crystal	system	method	remark	result
(0001)-oriented β-Si3N4 with surface concentrations of 6.0 × 10¹⁴ NH2/cm² and 6.0 × 10¹⁴ NH/cm²	C atom (bonded to H and 2 C; one of 3 alike) of intact adsorbed MgCp2, θ = 0.67 nm⁻²	HSE06 ΔSCF on r2SCAN+rVV10 geometries	not checked against measurements; partly dissociated, with a bond stretched by over 18%	C 1s XPS chemical shift vs. C bonded to H, 2 C and Mg in gaseous Cp2Mg -2.45 eV
bare (0001)-oriented ruthenium surface	C atom (bonded to 3 H and C; one of 4 alike) of intact adsorbed Hf(NEtMe)4, θ = 0.63 nm⁻²	RPBE ΔSCF on r2SCAN+rVV10 geometries	not checked against measurements	core-level C 1s binding-energy shift (relative to C bonded to 3 H and C in gaseous Hf(NEtMe)4, after adding the adsorbate-free surface's work function) -0.52 eV
pristine α-Al2O3(0001)	C atom (bonded to H and 2 C, and to Al of the surface) of intact adsorbed pyrrole, θ = 0.73 nm⁻²	HSE06 ΔSCF on r2SCAN+rVV10 geometries	not checked against measurements	core-level C 1s binding-energy shift (relative to C bonded to H and 2 C in gaseous pyrrole) 0.40 eV
a-SiO2 (4.1 Si-CH3/nm²)	C atom (in a molecule with no bond to the surface; bonded to 3 H and C; 1.5 Å above the adsorbate-free surface's top heavy atom) of intact adsorbed (3-aminopropyl)triethoxysilane, θ = 0.69 nm⁻²	PBEsol ΔSCF on r2SCAN+rVV10 geometries	not checked against measurements; one small patch, and a learned potential made the glass	core-level C 1s binding-energy shift (relative to C bonded to 3 H and C in gaseous APTES) -0.93 eV
half-monolayer (2×1) phase of O in triply coordinated sites on Mo(110)	C atom (bonded to O and Mo; one of 5 alike) of intact adsorbed Mo(CO)6, θ = 0.89 nm⁻²	RPBE ΔSCF on r2SCAN+rVV10 geometries	not checked against measurements; at best metastable, as a reacted form is lower	C 1s core-level shift (work function of the adsorbate-free surface added) with respect to C bound to O and Mo in gaseous molybdenum hexacarbonyl -2.18 eV
bare (111)-oriented copper surface	C atom (bonded to N and 2 C; C-N 1.36 Å, C-C 1.39 to 1.41 Å) of intact adsorbed benzotriazole, θ = 1.14 nm⁻²	PBEsol ΔSCF on r2SCAN+rVV10 geometries	not checked against measurements	core-level C 1s binding-energy shift (relative to C bonded to N and 2 C in gaseous benzotriazole, 1.36, 1.39 and 1.41 Å from its heavy neighbours, after adding the adsorbate-free surface's work function) -0.68 eV
SiO2 on 4H-SiC(0001) and (000-1) (model 3)	C atom (bonded to 1 F at 1.43 Å and 3 Si at 1.89 Å; bonded to the added F; 0.8 Å into the 4H-SiC from the interface at the C face (000-1) of 4H-SiC) at a C dangling bond (backed by three Si) with added F (charge 0; at the interface at the C face (000-1) of 4H-SiC) in a stack	r2SCAN ΔSCF on HSE06 geometries	atoms' shifts narrowly missed their lab check; one small model of the interface	C 1s binding energy shift with respect to the average in the interior of defect-free 4H-SiC 2.07 eV
GaN(10-10) surface with every topmost Ga capped by one NH2 and every topmost N by one H	C atom (in C3H9Si; bonded to 3 H and Si; one of 3 alike) of the adsorbed product of the step N-H* + SiMe3(NMe2) → N-SiMe3* + HNMe2, θ = 1.01 nm⁻²	r2SCAN ΔSCF on r2SCAN+rVV10 geometries	not checked against measurements; the product may have lower forms	ΔBE(C 1s) vs. C bonded to 3 H and 1 Si in Me3SiNMe2(g) -1.44 eV; initial-state C 1s CLS (ref.: C bonded to 3 H and Si in gas-phase DMATMS) -0.21 eV; final-state component of the C 1s CLS vs C bonded to 3 H and Si in Me3SiNMe2(g) -1.23 eV
bare Si(100), with buckled dimers (p(2×2))	C atom (bonded to 3 H and Pt; C-Pt 2.03 Å; one of 2 alike) of intact adsorbed Pt(MeCp)Me3, coverage 0.85 per nm²	PBEsol ΔSCF on r2SCAN+rVV10 geometries	not checked against measurements; partly dissociated, with a bond stretched by over 18%; at best metastable, as a reacted form is lower; less sure, as electrons probably drifted into a level that the hole pulls down	core-level C 1s binding-energy shift (relative to C bonded to 3 H and Pt in gaseous Pt(MeCp)Me3) 0.07 eV
bare (0001)-oriented cobalt surface	C atom (in C6H6N; bonded to H and 2 C, and to Co of the surface; one of 2 alike) of the adsorbed product of the step aniline → NHPh* + H* (aniline dissociates at a bond to H), θ = 1.19 nm⁻²	r2SCAN ΔSCF on r2SCAN+rVV10 geometries	not checked against measurements; the product may have lower forms	C 1s BE shift from C coordinated to H and 2 C in gaseous aniline (bonds to heavy atoms 1.39 and 1.40 Å), aligned to the vacuum level by adding the WF of the adsorbate-free surface -0.54 eV; initial-state part of the C 1s shift (relative to C bonded to H and 2 C in gaseous aniline, 1.39 and 1.40 Å from its heavy neighbours, after adding the adsorbate-free surface's work function) 2.29 eV; final-state (screening) part of the C 1s shift (relative to C bonded to H and 2 C in gaseous aniline, 1.39 and 1.40 Å from its heavy neighbours, after adding the adsorbate-free surface's work function) -2.83 eV
bare (111)-oriented rhodium surface	C atom (in CH3; bonded to 3 H, and to 2 Rh of the surface) of reacted AlMe2Cl (split into CH3AlCl (on Rh) and CH3 (on Rh)), θ = 1.01 nm⁻²	RPBE ΔSCF on r2SCAN+rVV10 geometries	not checked against measurements; other products may be lower	chemical shift of the carbon 1s binding energy relative to carbon bound to 3 H and Al in vapour-phase dimethylaluminium chloride, after adding the work function that the surface has before adsorption -1.05 eV
bare TiN(100)	C atom (bonded to 2 C and N) of intact adsorbed aniline, coverage 0.86 per nm²	r2SCAN ΔSCF on r2SCAN+rVV10 geometries	not checked against measurements	core-level C 1s binding-energy shift (relative to C bonded to N and 2 C in gaseous aniline, after adding the adsorbate-free surface's work function) -2.45 eV; initial-state part of the C 1s shift (relative to C bonded to N and 2 C in gaseous aniline, after adding the adsorbate-free surface's work function) 0.88 eV; final-state (screening) part of the C 1s shift (relative to C bonded to N and 2 C in gaseous aniline, after adding the adsorbate-free surface's work function) -3.33 eV
4H-silicon carbide	H interstitial, 4H polytype, charge +1, atom: C with 1 H at 1.11 Å and 4 Si at 1.94 to 2.01 Å, 1.1 Å from the defect	HSE06 ΔSCF on r2SCAN geometries	such values missed their lab check; it made C-H's shift too negative	C 1s binding energy shift with respect to the corresponding site in the pristine bulk 1.61 eV; C 1s core-level shift with respect to the site-averaged pristine bulk value 1.59 eV
bare W(110)	C atom (in C5H16NSi2; bonded to 3 H and Si; one of 5 alike) of reacted SiMe3(NHSiMe3) (split into C5H16NSi2 (on W) and CH3 (on W)), coverage 0.88 per nm²	PBEsol ΔSCF on r2SCAN+rVV10 geometries	not checked against measurements; other products may be lower	core-level C 1s binding-energy shift (relative to C bonded to 3 H and Si in gaseous SiMe3(NHSiMe3), after adding the adsorbate-free surface's work function) -0.82 eV
bare (111)-oriented iridium surface	C atom (bonded to 3 H and N; one of 2 alike) of intact adsorbed HNMe2, θ = 0.98 nm⁻²	RPBE ΔSCF on r2SCAN+rVV10 geometries	not checked against measurements	core-level C 1s binding-energy shift (relative to C bonded to 3 H and N in gaseous HNMe2, after adding the adsorbate-free surface's work function) -0.60 eV
clean MgO(100)	C atom (bonded to 3 H and O) of intact adsorbed MeOH, θ = 0.71 nm⁻²	r2SCAN ΔSCF on r2SCAN+rVV10 geometries	not checked against measurements	binding-energy shift of the C 1s XPS peak relative to C attached to 3 H and one O in gaseous methyl alcohol -1.13 eV; initial-state part of the C 1s shift (relative to C bonded to 3 H and O in gaseous MeOH) 0.06 eV; final-state (screening) part of the C 1s shift (relative to C bonded to 3 H and O in gaseous MeOH) -1.19 eV